Ta2MnPd9 (space group I4/mmm), +2.4% uniaxial strain along [100], other dimensions held by r2SCAN+rVV10 (remark: not the ground state) → DOS within ~0.4 eV of EF 0.506 states/eV per atom, spin polarisation in the vicinity of the Fermi level 6.82 %, largest local spin magnetic moment μ_spin 4.451 μB
CaSc2Ni (space group P4/mmm) by DFT (r2SCAN) → density 3.328 g/cm3, ⟨dNN⟩ 2.868 Å, a-axis lattice constant 3.255 Å, c-axis lattice parameter 8.887 Å, mean bond length between the Ca site and its 12 nearest neighbours 3.584 Å